Relaxed structures from a DFT study of S on Si's site next to interstitial O in Si (Fd-3m)

They can include metastable forms and reference structures, such as a clean host or a free molecule. Learned potentials proposed many of the starting structures, and made any amorphous part.

A periodic cell (OSSi215), relaxed in HSE06:
217
Lattice="16.3327 0 0 0 0 16.3327 0 -16.3327 0" pbc="T T T"
Si 3.267 -1.906 0.389
Si 0.918 -15.889 0.549
O 2.111 -0.75 0.61
Si 6.121 -15.665 0.667
Si 11.579 -15.655 0.685
Si 14.364 -13.003 0.706
Si 3.394 -12.939 0.674
Si 8.847 -12.93 0.685
Si 0.683 -10.218 0.685
Si 6.126 -10.21 0.682
Si 11.581 -10.22 0.69
Si 3.401 -7.481 0.68
Si 8.823 -7.462 0.685
Si 14.291 -7.486 0.685
Si 0.693 -4.76 0.667
Si 11.571 -4.765 0.682
Si 6.032 -4.671 0.681
Si 8.842 -2.04 0.68
Si 14.3 -2.033 0.674
Si 15.81 -14.449 1.98
Si 4.719 -14.342 2.03
Si 10.213 -14.292 2.042
Si 2.043 -11.581 2.048
Si 7.469 -11.585 2.047
Si 12.966 -11.605 2.033
Si 15.653 -8.852 2.042
Si 4.763 -8.844 2.039
Si 10.202 -8.841 2.038
Si 2.038 -6.119 2.04
Si 7.432 -6.071 2.024
Si 12.945 -6.108 2.047
Si 10.205 -3.402 2.039
Si 15.703 -3.358 2.031
Si 4.595 -3.235 1.989
Si 7.48 -0.677 2.04
Si 12.942 -0.682 2.048
S 1.506 -0.145 3.119
Si 8.845 -15.65 3.4
Si 14.34 -15.674 3.392
Si 0.703 -12.979 3.392
Si 6.092 -12.96 3.404
Si 11.584 -12.937 3.402
Si 3.403 -10.208 3.398
Si 8.842 -10.212 3.4
Si 14.298 -10.223 3.402
Si 0.679 -7.484 3.4
Si 6.119 -7.471 3.393
Si 11.573 -7.481 3.4
Si 8.832 -4.758 3.393
Si 3.39 -4.727 3.378
Si 14.321 -4.731 3.404
Si 6.088 -2.029 3.378
Si 11.569 -2.042 3.398
Si 3.443 -15.581 3.621
Si 0.609 -2.083 3.621
Si 12.96 -14.304 4.745
Si 15.665 -11.6 4.745
Si 4.756 -6.099 4.741
Si 7.46 -3.395 4.741
Si 7.484 -14.291 4.763
Si 4.765 -11.558 4.767
Si 10.216 -11.57 4.756
Si 12.931 -8.855 4.756
Si 2.04 -8.846 4.758
Si 7.487 -8.835 4.753
Si 10.196 -6.126 4.753
Si 15.652 -6.124 4.763
Si 2.066 -3.439 4.832
Si 12.919 -3.404 4.767
Si 4.8 -0.705 4.832
Si 10.207 -0.679 4.758
Si 2.055 -14.199 4.898
Si 15.56 -0.694 4.898
Si 11.577 -15.65 6.111
Si 8.848 -12.923 6.118
Si 14.298 -12.937 6.125
Si 0.678 -10.216 6.111
Si 6.131 -10.195 6.114
Si 11.569 -10.208 6.123
Si 3.397 -7.469 6.107
Si 8.846 -7.485 6.121
Si 14.284 -7.487 6.118
Si 6.12 -4.759 6.117
Si 11.555 -4.77 6.114
Si 8.83 -2.036 6.107
Si 0.667 -15.639 6.17
Si 6.14 -15.632 6.157
Si 3.421 -12.846 6.206
Si 0.66 -4.779 6.157
Si 14.207 -2.061 6.206
Si 3.403 -2.042 6.175
Si 4.769 -14.27 7.51
Si 10.216 -14.286 7.471
Si 15.642 -14.281 7.521
Si 7.489 -11.559 7.479
Si 12.933 -11.572 7.48
Si 2.031 -11.522 7.531
Si 15.647 -8.855 7.471
Si 4.761 -8.832 7.469
Si 10.207 -8.846 7.484
Si 2.038 -6.135 7.498
Si 7.483 -6.123 7.477
Si 12.919 -6.128 7.479
Si 4.773 -3.412 7.505
Si 10.193 -3.4 7.469
Si 15.631 -3.408 7.51
Si 2.032 -0.671 7.514
Si 7.496 -0.677 7.498
Si 12.883 -0.67 7.531
Si 8.864 -15.646 8.843
Si 11.57 -12.929 8.843
Si 8.849 -10.206 8.847
Si 14.29 -10.209 8.843
Si 0.674 -7.504 8.843
Si 6.126 -7.486 8.838
Si 11.567 -7.488 8.847
Si 8.846 -4.765 8.838
Si 3.406 -15.642 8.858
Si 14.276 -15.647 8.866
Si 0.676 -12.915 8.866
Si 6.139 -12.914 8.856
Si 3.407 -10.172 8.858
Si 3.402 -4.773 8.853
Si 14.275 -4.779 8.856
Si 0.67 -2.045 8.858
Si 6.134 -2.042 8.853
Si 11.533 -2.046 8.858
Si 2.041 -14.282 10.213
Si 7.508 -14.28 10.2
Si 12.92 -14.285 10.221
Si 10.211 -11.568 10.207
Si 15.646 -11.559 10.221
Si 4.769 -11.547 10.202
Si 12.929 -8.851 10.207
Si 2.038 -8.843 10.219
Si 7.486 -8.844 10.205
Si 4.766 -6.135 10.207
Si 10.205 -6.125 10.206
Si 15.641 -6.147 10.2
Si 2.039 -3.41 10.206
Si 7.496 -3.405 10.207
Si 12.907 -3.408 10.202
Si 4.771 -0.678 10.206
Si 10.204 -0.677 10.219
Si 15.643 -0.68 10.214
Si 6.147 -15.645 11.546
Si 0.673 -4.786 11.546
Si 0.68 -15.652 11.567
Si 11.566 -15.652 11.58
Si 3.408 -12.909 11.554
Si 8.858 -12.927 11.577
Si 14.286 -12.925 11.577
Si 0.68 -10.205 11.58
Si 6.13 -10.2 11.576
Si 11.571 -10.211 11.571
Si 3.406 -7.497 11.567
Si 8.847 -7.486 11.568
Si 14.288 -7.497 11.577
Si 6.134 -4.773 11.557
Si 11.561 -4.769 11.576
Si 3.404 -2.043 11.558
Si 8.858 -2.045 11.567
Si 14.27 -2.048 11.554
Si 4.79 -14.268 12.884
Si 10.213 -14.288 12.945
Si 15.652 -14.291 12.927
Si 2.045 -11.568 12.932
Si 7.494 -11.564 12.933
Si 12.929 -11.568 12.941
Si 15.649 -8.852 12.945
Si 4.765 -8.847 12.941
Si 10.209 -8.848 12.929
Si 2.033 -6.149 12.905
Si 7.488 -6.127 12.933
Si 12.925 -6.133 12.933
Si 4.771 -3.411 12.904
Si 10.208 -3.404 12.941
Si 15.629 -3.429 12.884
Si 2.045 -0.684 12.919
Si 7.51 -0.672 12.905
Si 12.929 -0.684 12.932
Si 3.441 -15.626 14.225
Si 3.418 -4.808 14.234
Si 0.655 -2.08 14.225
Si 6.169 -2.057 14.234
Si 8.849 -15.652 14.298
Si 14.292 -15.652 14.286
Si 0.68 -12.931 14.286
Si 6.13 -12.928 14.285
Si 11.578 -12.933 14.308
Si 3.404 -10.213 14.3
Si 8.854 -10.206 14.296
Si 14.294 -10.218 14.308
Si 0.681 -7.488 14.298
Si 6.129 -7.484 14.301
Si 11.567 -7.493 14.296
Si 8.845 -4.768 14.301
Si 14.289 -4.769 14.285
Si 11.574 -2.043 14.3
Si 2.021 -3.475 15.539
Si 4.836 -0.66 15.539
Si 2.075 -14.292 15.603
Si 15.653 -0.714 15.603
Si 7.484 -14.287 15.655
Si 12.948 -14.295 15.664
Si 4.77 -11.577 15.657
Si 10.212 -11.569 15.66
Si 15.656 -11.587 15.664
Si 2.041 -8.851 15.658
Si 12.93 -8.851 15.66
Si 7.489 -8.847 15.657
Si 4.759 -6.117 15.65
Si 10.208 -6.128 15.657
Si 15.648 -6.124 15.655
Si 7.478 -3.398 15.65
Si 12.938 -3.409 15.657
Si 10.212 -0.68 15.658

A periodic cell (OSSi215, charge +2), relaxed in HSE06:
217
Lattice="16.3327 0 0 0 0 16.3327 0 -16.3327 0" pbc="T T T"
Si 6.119 -15.653 0.685
Si 0.687 -15.642 0.691
Si 11.56 -15.648 0.698
Si 3.405 -12.933 0.681
Si 8.842 -12.928 0.685
Si 14.291 -12.924 0.689
Si 0.684 -10.204 0.683
Si 6.125 -10.21 0.68
Si 11.567 -10.205 0.686
Si 3.408 -7.49 0.672
Si 8.847 -7.488 0.681
Si 14.289 -7.476 0.675
Si 0.681 -4.764 0.682
Si 6.13 -4.767 0.672
Si 11.565 -4.77 0.685
Si 3.399 -2.038 0.673
Si 8.843 -2.046 0.684
Si 14.289 -2.04 0.697
Si 4.76 -14.293 2.047
Si 15.651 -14.287 2.047
Si 2.041 -11.574 2.039
Si 7.483 -11.568 2.045
Si 12.925 -11.566 2.05
Si 4.765 -8.851 2.038
Si 15.65 -8.854 2.028
Si 10.207 -8.846 2.045
Si 2.047 -6.135 2.031
Si 7.489 -6.126 2.039
Si 12.931 -6.123 2.043
Si 4.77 -3.407 2.026
Si 10.211 -3.401 2.041
Si 15.655 -3.406 2.045
Si 2.044 -0.681 2.042
Si 7.489 -0.679 2.038
Si 10.199 -14.285 2.053
Si 12.927 -0.676 2.05
Si 3.401 -15.655 3.408
Si 8.843 -15.653 3.408
Si 14.293 -15.65 3.404
Si 0.681 -12.93 3.407
Si 6.125 -12.934 3.403
Si 11.567 -12.928 3.41
Si 3.409 -10.22 3.395
Si 8.848 -10.21 3.403
Si 14.292 -10.205 3.409
Si 0.69 -7.517 3.374
Si 6.132 -7.493 3.396
Si 11.572 -7.486 3.403
Si 3.419 -4.776 3.381
Si 8.855 -4.767 3.397
Si 14.294 -4.768 3.401
Si 0.688 -2.046 3.399
Si 6.137 -2.048 3.39
Si 11.57 -2.043 3.405
Si 15.654 -6.174 4.715
Si 2.061 -3.419 4.734
Si 4.782 -0.686 4.745
Si 2.036 -14.294 4.772
Si 7.481 -14.293 4.768
Si 12.933 -14.292 4.766
Si 4.765 -11.577 4.762
Si 10.206 -11.568 4.767
Si 15.652 -11.575 4.77
Si 2.047 -8.865 4.751
Si 7.489 -8.851 4.762
Si 12.929 -8.84 4.771
Si 4.773 -6.134 4.754
Si 10.214 -6.125 4.762
Si 7.502 -3.407 4.757
Si 12.935 -3.4 4.763
Si 10.209 -0.681 4.764
Si 15.659 -0.681 4.754
Si 0.723 -4.855 6.032
Si 0.677 -15.667 6.132
Si 6.119 -15.655 6.127
Si 11.571 -15.653 6.122
Si 3.401 -12.933 6.126
Si 8.846 -12.933 6.123
Si 14.29 -12.941 6.137
Si 0.682 -10.212 6.122
Si 6.132 -10.22 6.119
Si 11.571 -10.207 6.123
Si 3.422 -7.515 6.105
Si 8.856 -7.49 6.12
Si 14.297 -7.478 6.132
Si 6.146 -4.776 6.108
Si 11.576 -4.759 6.123
Si 3.439 -2.068 6.089
Si 14.316 -2.051 6.115
Si 8.854 -2.038 6.129
Si 15.704 -3.503 7.351
Si 2.091 -0.696 7.437
Si 4.755 -14.294 7.492
Si 10.208 -14.291 7.485
Si 15.658 -14.301 7.511
Si 2.042 -11.571 7.486
Si 7.488 -11.574 7.486
Si 12.93 -11.565 7.486
Si 4.776 -8.865 7.48
Si 15.654 -8.85 7.482
Si 10.213 -8.846 7.485
Si 2.067 -6.161 7.461
Si 7.497 -6.135 7.48
Si 12.929 -6.104 7.499
Si 4.793 -3.419 7.466
Si 10.214 -3.413 7.491
Si 7.485 -0.681 7.483
Si 12.938 -0.69 7.476
Si 0.888 -2.302 8.639
Si 8.836 -15.642 8.84
Si 6.121 -12.93 8.846
Si 11.528 -12.888 8.84
Si 3.405 -10.212 8.845
Si 8.845 -10.204 8.843
Si 14.289 -10.203 8.845
Si 0.695 -7.498 8.832
Si 6.154 -7.517 8.838
Si 11.576 -7.482 8.846
Si 3.495 -4.855 8.805
Si 8.846 -4.764 8.847
Si 14.358 -4.747 8.836
Si 6.129 -2.046 8.839
Si 11.558 -2.002 8.848
Si 3.396 -15.667 8.85
Si 14.166 -15.569 8.861
Si 0.673 -12.921 8.854
O 16.155 -1.65 9.706
Si 2.017 -14.301 10.202
Si 7.481 -14.287 10.209
Si 12.866 -14.207 10.233
Si 4.758 -11.575 10.208
Si 15.649 -11.556 10.211
Si 10.188 -11.548 10.216
Si 2.046 -8.85 10.206
Si 7.5 -8.855 10.21
Si 12.929 -8.846 10.206
Si 4.812 -6.174 10.206
Si 10.217 -6.116 10.197
Si 15.661 -6.146 10.199
Si 2.177 -3.503 10.156
Si 7.483 -3.406 10.205
Si 12.895 -3.425 10.168
Si 4.773 -0.681 10.201
Si 10.18 -0.672 10.214
Si 15.436 -0.424 10.424
Si 0.691 -4.746 11.502
Si 3.412 -2.051 11.544
Si 6.123 -15.65 11.567
Si 11.535 -15.627 11.554
Si 3.391 -12.941 11.57
Si 8.838 -12.924 11.569
Si 14.277 -12.89 11.583
Si 0.683 -10.203 11.571
Si 6.119 -10.205 11.569
Si 11.56 -10.195 11.571
Si 3.396 -7.478 11.563
Si 8.852 -7.476 11.572
Si 14.295 -7.493 11.565
Si 6.126 -4.768 11.566
Si 11.572 -4.761 11.6
Si 8.83 -2.04 11.571
Si 0.666 -15.569 11.694
S 14.161 -1.974 11.699
Si 4.762 -14.292 12.928
Si 2.041 -11.565 12.93
Si 7.478 -11.566 12.935
Si 12.916 -11.544 12.944
Si 4.756 -8.84 12.931
Si 10.202 -8.841 12.934
Si 15.654 -8.846 12.932
Si 2.028 -6.104 12.931
Si 7.485 -6.123 12.929
Si 12.932 -6.142 12.928
Si 4.764 -3.4 12.925
Si 10.188 -3.397 12.931
Si 2.052 -0.69 12.922
Si 7.477 -0.676 12.934
Si 10.19 -14.279 12.955
Si 15.627 -14.206 12.994
Si 15.692 -3.425 12.964
Si 12.826 -0.607 13.034
Si 3.406 -15.653 14.289
Si 8.829 -15.648 14.3
Si 14.306 -15.626 14.325
Si 0.687 -12.888 14.332
Si 6.118 -12.928 14.293
Si 11.561 -12.916 14.299
Si 3.404 -10.207 14.29
Si 8.842 -10.204 14.293
Si 14.289 -10.195 14.3
Si 0.681 -7.482 14.284
Si 6.125 -7.486 14.288
Si 11.562 -7.487 14.298
Si 3.405 -4.759 14.285
Si 8.842 -4.77 14.295
Si 14.26 -4.761 14.288
Si 11.528 -2.066 14.332
Si 0.679 -2.002 14.302
Si 6.123 -2.043 14.29
Si 2.042 -8.846 15.647
Si 4.765 -6.125 15.646
Si 15.663 -6.116 15.643
Si 2.036 -3.413 15.646
Si 7.486 -3.401 15.649
Si 2.043 -14.291 15.652
Si 7.474 -14.285 15.661
Si 12.905 -14.279 15.67
Si 4.761 -11.568 15.654
Si 10.199 -11.561 15.661
Si 15.644 -11.548 15.672
Si 7.483 -8.846 15.653
Si 12.927 -8.841 15.658
Si 10.206 -6.124 15.654
Si 12.929 -3.397 15.672
Si 4.764 -0.681 15.651
Si 10.19 -0.662 15.671
Si 15.647 -0.672 15.68

A periodic cell (OSSi215, charge +2), relaxed in HSE06:
217
Lattice="16.3327 0 0 0 0 16.3327 0 -16.3327 0" pbc="T T T"
Si 6.118 -15.652 0.684
Si 0.686 -15.641 0.691
Si 11.558 -15.647 0.698
Si 3.403 -12.932 0.681
Si 8.841 -12.926 0.685
Si 14.29 -12.923 0.689
Si 0.683 -10.203 0.682
Si 6.124 -10.208 0.679
Si 11.566 -10.203 0.685
Si 3.407 -7.489 0.671
Si 8.845 -7.487 0.68
Si 14.287 -7.475 0.674
Si 0.679 -4.762 0.681
Si 6.129 -4.766 0.672
Si 11.564 -4.768 0.685
Si 3.397 -2.037 0.673
Si 8.842 -2.044 0.684
Si 14.288 -2.038 0.696
Si 4.759 -14.292 2.046
Si 15.65 -14.285 2.046
Si 2.04 -11.573 2.039
Si 7.481 -11.567 2.044
Si 12.923 -11.564 2.049
Si 15.649 -8.853 2.027
Si 4.764 -8.849 2.038
Si 10.206 -8.844 2.044
Si 2.046 -6.133 2.03
Si 7.487 -6.125 2.038
Si 12.929 -6.122 2.042
Si 4.769 -3.405 2.025
Si 10.21 -3.4 2.041
Si 15.654 -3.404 2.044
Si 2.043 -0.68 2.042
Si 7.488 -0.677 2.038
Si 12.925 -0.675 2.05
Si 10.198 -14.284 2.053
Si 3.399 -15.654 3.408
Si 8.841 -15.652 3.408
Si 14.292 -15.649 3.404
Si 0.68 -12.929 3.406
Si 6.123 -12.933 3.402
Si 11.566 -12.927 3.409
Si 3.408 -10.219 3.395
Si 8.847 -10.209 3.402
Si 14.29 -10.204 3.408
Si 0.689 -7.515 3.373
Si 6.13 -7.491 3.395
Si 11.571 -7.484 3.402
Si 3.418 -4.775 3.381
Si 8.854 -4.766 3.397
Si 14.293 -4.766 3.401
Si 0.687 -2.045 3.398
Si 6.136 -2.046 3.39
Si 11.568 -2.041 3.404
Si 15.653 -6.172 4.715
Si 2.06 -3.417 4.734
Si 4.781 -0.685 4.745
Si 2.034 -14.293 4.772
Si 7.48 -14.292 4.767
Si 12.931 -14.291 4.765
Si 4.764 -11.576 4.762
Si 10.205 -11.567 4.766
Si 15.651 -11.574 4.769
Si 2.046 -8.863 4.751
Si 7.488 -8.849 4.762
Si 12.928 -8.839 4.771
Si 4.772 -6.132 4.753
Si 10.213 -6.124 4.762
Si 7.5 -3.405 4.757
Si 12.934 -3.399 4.763
Si 10.208 -0.68 4.763
Si 15.658 -0.68 4.754
Si 0.722 -4.854 6.032
Si 0.676 -15.665 6.131
Si 6.118 -15.654 6.126
Si 11.57 -15.651 6.121
Si 3.4 -12.932 6.126
Si 8.845 -12.932 6.122
Si 14.289 -12.94 6.136
Si 0.681 -10.211 6.122
Si 6.131 -10.219 6.118
Si 11.569 -10.206 6.123
Si 3.421 -7.514 6.105
Si 8.854 -7.489 6.119
Si 14.296 -7.476 6.131
Si 6.145 -4.775 6.108
Si 11.574 -4.758 6.122
Si 3.437 -2.066 6.088
Si 8.853 -2.037 6.128
Si 14.315 -2.049 6.115
Si 15.703 -3.502 7.35
Si 2.089 -0.695 7.437
Si 4.754 -14.293 7.491
Si 10.207 -14.29 7.484
Si 15.657 -14.3 7.51
Si 2.041 -11.569 7.485
Si 7.487 -11.573 7.486
Si 12.929 -11.564 7.486
Si 4.775 -8.863 7.48
Si 10.211 -8.845 7.485
Si 15.653 -8.849 7.481
Si 2.065 -6.16 7.46
Si 7.496 -6.133 7.48
Si 12.928 -6.102 7.499
Si 4.792 -3.417 7.466
Si 10.213 -3.412 7.491
Si 7.484 -0.68 7.482
Si 12.937 -0.688 7.475
Si 0.887 -2.301 8.639
Si 3.394 -15.665 8.85
Si 8.835 -15.641 8.84
Si 6.12 -12.929 8.846
Si 11.527 -12.887 8.84
Si 3.404 -10.211 8.845
Si 8.843 -10.203 8.843
Si 14.288 -10.202 8.844
Si 0.694 -7.496 8.832
Si 6.152 -7.515 8.837
Si 11.574 -7.481 8.846
Si 3.494 -4.854 8.804
Si 8.844 -4.762 8.846
Si 14.357 -4.745 8.836
Si 6.127 -2.045 8.839
Si 11.557 -2.001 8.848
Si 14.165 -15.568 8.861
Si 0.672 -12.919 8.854
O 16.153 -1.65 9.706
Si 2.015 -14.299 10.202
Si 7.48 -14.285 10.209
Si 12.865 -14.205 10.233
Si 4.756 -11.574 10.208
Si 15.648 -11.554 10.211
Si 10.187 -11.546 10.215
Si 7.499 -8.853 10.209
Si 2.045 -8.849 10.206
Si 12.927 -8.845 10.206
Si 4.811 -6.172 10.206
Si 10.215 -6.115 10.197
Si 15.66 -6.144 10.198
Si 2.176 -3.502 10.155
Si 7.481 -3.404 10.204
Si 12.894 -3.424 10.167
Si 4.772 -0.68 10.201
Si 10.179 -0.671 10.213
Si 15.435 -0.423 10.424
Si 0.69 -4.745 11.501
Si 3.411 -2.049 11.543
Si 6.122 -15.649 11.567
Si 11.534 -15.625 11.554
Si 3.39 -12.939 11.57
Si 8.837 -12.923 11.569
Si 14.276 -12.889 11.583
Si 0.682 -10.202 11.57
Si 6.117 -10.204 11.568
Si 11.559 -10.194 11.571
Si 3.394 -7.476 11.562
Si 8.851 -7.475 11.571
Si 14.294 -7.491 11.564
Si 6.125 -4.766 11.565
Si 11.57 -4.759 11.599
Si 8.829 -2.038 11.57
Si 0.665 -15.568 11.694
S 14.16 -1.973 11.699
Si 4.76 -14.291 12.927
Si 2.04 -11.564 12.93
Si 7.477 -11.564 12.935
Si 12.915 -11.542 12.944
Si 4.755 -8.839 12.93
Si 10.201 -8.839 12.933
Si 15.652 -8.845 12.931
Si 2.027 -6.102 12.931
Si 7.483 -6.122 12.929
Si 12.931 -6.141 12.928
Si 4.763 -3.399 12.924
Si 10.187 -3.396 12.931
Si 2.05 -0.688 12.922
Si 7.476 -0.675 12.933
Si 10.188 -14.278 12.955
Si 15.625 -14.205 12.993
Si 15.691 -3.424 12.964
Si 12.825 -0.606 13.033
Si 3.405 -15.652 14.289
Si 8.828 -15.647 14.3
Si 14.304 -15.625 14.325
Si 0.686 -12.887 14.332
Si 6.116 -12.927 14.292
Si 11.56 -12.915 14.298
Si 3.403 -10.206 14.289
Si 8.84 -10.203 14.292
Si 14.288 -10.194 14.299
Si 0.68 -7.481 14.284
Si 6.123 -7.485 14.287
Si 11.561 -7.486 14.298
Si 3.403 -4.758 14.284
Si 8.841 -4.768 14.295
Si 14.259 -4.759 14.288
Si 11.527 -2.064 14.331
Si 0.678 -2.001 14.301
Si 6.121 -2.041 14.29
Si 2.041 -8.845 15.647
Si 4.764 -6.124 15.646
Si 15.662 -6.115 15.643
Si 2.035 -3.412 15.646
Si 7.485 -3.4 15.649
Si 2.042 -14.29 15.652
Si 7.473 -14.284 15.66
Si 12.903 -14.278 15.67
Si 4.759 -11.567 15.653
Si 10.198 -11.56 15.66
Si 15.643 -11.546 15.671
Si 7.481 -8.844 15.652
Si 12.925 -8.839 15.657
Si 10.204 -6.123 15.654
Si 12.927 -3.396 15.672
Si 4.763 -0.68 15.65
Si 10.188 -0.66 15.67
Si 15.645 -0.671 15.679

A periodic cell (OSSi215, charge +1, net moment 1 μB), relaxed in HSE06:
217
Lattice="16.3327 0 0 0 0 16.3327 0 -16.3327 0" pbc="T T T"
Si 3.275 -1.915 0.385
Si 0.926 -15.898 0.569
O 2.119 -0.761 0.598
Si 6.122 -15.666 0.669
Si 11.58 -15.655 0.687
Si 14.361 -12.999 0.707
Si 3.395 -12.939 0.676
Si 8.847 -12.93 0.686
Si 0.684 -10.218 0.687
Si 6.126 -10.21 0.684
Si 11.58 -10.219 0.692
Si 3.402 -7.482 0.681
Si 8.823 -7.461 0.687
Si 14.292 -7.486 0.686
Si 0.695 -4.761 0.668
Si 11.571 -4.765 0.684
Si 6.033 -4.672 0.682
Si 8.843 -2.04 0.681
Si 14.301 -2.034 0.675
Si 15.803 -14.443 1.977
Si 4.719 -14.342 2.03
Si 10.212 -14.292 2.042
Si 2.042 -11.581 2.048
Si 7.469 -11.585 2.048
Si 12.962 -11.602 2.034
Si 15.652 -8.852 2.042
Si 4.762 -8.844 2.039
Si 10.2 -8.84 2.039
Si 2.038 -6.12 2.039
Si 7.432 -6.071 2.024
Si 12.945 -6.108 2.048
Si 10.204 -3.402 2.039
Si 15.703 -3.358 2.03
Si 4.597 -3.237 1.988
Si 7.48 -0.678 2.04
Si 12.942 -0.682 2.048
S 1.501 -0.139 3.096
Si 8.845 -15.65 3.402
Si 14.339 -15.672 3.394
Si 0.701 -12.978 3.394
Si 6.093 -12.96 3.405
Si 11.583 -12.936 3.404
Si 3.403 -10.208 3.4
Si 8.842 -10.212 3.401
Si 14.298 -10.222 3.404
Si 0.679 -7.484 3.401
Si 6.119 -7.47 3.395
Si 11.574 -7.48 3.401
Si 8.832 -4.757 3.395
Si 3.39 -4.726 3.379
Si 14.322 -4.731 3.405
Si 6.087 -2.029 3.379
Si 11.569 -2.042 3.4
Si 3.44 -15.579 3.619
Si 0.608 -2.078 3.618
Si 12.958 -14.304 4.745
Si 15.664 -11.598 4.745
Si 4.754 -6.099 4.74
Si 7.459 -3.394 4.74
Si 7.483 -14.291 4.764
Si 4.764 -11.559 4.767
Si 10.214 -11.569 4.757
Si 12.929 -8.854 4.757
Si 2.039 -8.846 4.758
Si 7.486 -8.835 4.752
Si 10.195 -6.126 4.752
Si 15.651 -6.123 4.763
Si 2.065 -3.435 4.829
Si 12.919 -3.404 4.767
Si 4.796 -0.704 4.83
Si 10.207 -0.679 4.758
Si 2.052 -14.199 4.897
Si 15.559 -0.692 4.897
Si 11.577 -15.649 6.114
Si 8.847 -12.923 6.119
Si 14.298 -12.936 6.127
Si 0.678 -10.215 6.114
Si 6.131 -10.195 6.116
Si 11.57 -10.208 6.125
Si 3.398 -7.469 6.108
Si 8.847 -7.485 6.122
Si 14.285 -7.486 6.119
Si 6.12 -4.759 6.119
Si 11.557 -4.77 6.116
Si 8.83 -2.036 6.109
Si 0.667 -15.639 6.172
Si 6.139 -15.632 6.157
Si 3.421 -12.847 6.206
Si 0.661 -4.777 6.156
Si 14.209 -2.06 6.206
Si 3.403 -2.041 6.175
Si 4.768 -14.27 7.51
Si 10.215 -14.286 7.471
Si 15.642 -14.281 7.52
Si 7.488 -11.558 7.479
Si 12.932 -11.571 7.48
Si 2.03 -11.523 7.531
Si 15.646 -8.854 7.471
Si 4.761 -8.832 7.468
Si 10.207 -8.846 7.484
Si 2.037 -6.134 7.496
Si 7.483 -6.122 7.476
Si 12.919 -6.128 7.479
Si 4.772 -3.411 7.505
Si 10.192 -3.4 7.468
Si 15.63 -3.408 7.51
Si 2.032 -0.671 7.515
Si 7.495 -0.677 7.497
Si 12.883 -0.67 7.53
Si 8.864 -15.646 8.845
Si 11.57 -12.929 8.846
Si 8.849 -10.206 8.849
Si 14.291 -10.209 8.846
Si 0.675 -7.502 8.845
Si 6.127 -7.486 8.839
Si 11.568 -7.488 8.849
Si 8.848 -4.765 8.839
Si 3.407 -15.642 8.86
Si 14.277 -15.647 8.868
Si 0.676 -12.915 8.868
Si 6.14 -12.914 8.857
Si 3.408 -10.173 8.859
Si 3.403 -4.773 8.854
Si 14.276 -4.778 8.857
Si 0.671 -2.045 8.86
Si 6.134 -2.041 8.854
Si 11.535 -2.046 8.86
Si 2.041 -14.282 10.214
Si 7.507 -14.28 10.2
Si 12.92 -14.285 10.222
Si 10.211 -11.568 10.207
Si 15.646 -11.56 10.222
Si 4.769 -11.547 10.202
Si 12.928 -8.851 10.207
Si 2.037 -8.845 10.218
Si 7.486 -8.844 10.205
Si 4.766 -6.136 10.206
Si 10.204 -6.125 10.205
Si 15.64 -6.147 10.2
Si 2.038 -3.41 10.206
Si 7.496 -3.405 10.206
Si 12.907 -3.409 10.202
Si 4.771 -0.678 10.206
Si 10.205 -0.676 10.218
Si 15.643 -0.68 10.214
Si 6.147 -15.645 11.548
Si 0.674 -4.785 11.549
Si 0.682 -15.652 11.57
Si 11.568 -15.652 11.583
Si 3.409 -12.91 11.556
Si 8.859 -12.927 11.578
Si 14.287 -12.926 11.579
Si 0.681 -10.206 11.583
Si 6.131 -10.201 11.577
Si 11.572 -10.21 11.573
Si 3.407 -7.499 11.567
Si 8.848 -7.486 11.57
Si 14.289 -7.497 11.578
Si 6.136 -4.774 11.557
Si 11.562 -4.769 11.578
Si 3.405 -2.043 11.559
Si 8.86 -2.045 11.567
Si 14.272 -2.047 11.556
Si 4.788 -14.269 12.885
Si 10.213 -14.288 12.944
Si 15.652 -14.291 12.928
Si 2.045 -11.571 12.934
Si 7.494 -11.564 12.933
Si 12.928 -11.568 12.941
Si 15.649 -8.853 12.944
Si 4.765 -8.848 12.941
Si 10.209 -8.848 12.929
Si 2.032 -6.152 12.903
Si 7.488 -6.128 12.932
Si 12.924 -6.134 12.933
Si 4.772 -3.412 12.902
Si 10.208 -3.404 12.941
Si 15.629 -3.428 12.885
Si 2.045 -0.685 12.919
Si 7.512 -0.672 12.903
Si 12.93 -0.684 12.934
Si 3.442 -15.628 14.229
Si 3.42 -4.811 14.232
Si 0.657 -2.08 14.229
Si 6.173 -2.058 14.232
Si 8.85 -15.652 14.299
Si 14.296 -15.652 14.292
Si 0.681 -12.935 14.292
Si 6.131 -12.928 14.287
Si 11.579 -12.933 14.309
Si 3.405 -10.213 14.302
Si 8.855 -10.206 14.298
Si 14.294 -10.218 14.309
Si 0.681 -7.489 14.299
Si 6.13 -7.485 14.302
Si 11.568 -7.494 14.298
Si 8.846 -4.769 14.302
Si 14.289 -4.77 14.287
Si 11.574 -2.043 14.302
Si 2.022 -3.481 15.535
Si 4.841 -0.662 15.535
Si 2.074 -14.298 15.61
Si 4.76 -6.119 15.649
Si 7.479 -3.399 15.649
Si 15.657 -0.714 15.609
Si 7.483 -14.288 15.655
Si 12.947 -14.294 15.664
Si 4.769 -11.578 15.657
Si 10.211 -11.569 15.66
Si 15.655 -11.587 15.664
Si 2.041 -8.851 15.658
Si 12.929 -8.851 15.66
Si 7.489 -8.848 15.657
Si 10.208 -6.129 15.657
Si 15.648 -6.124 15.655
Si 12.937 -3.409 15.657
Si 10.211 -0.68 15.658
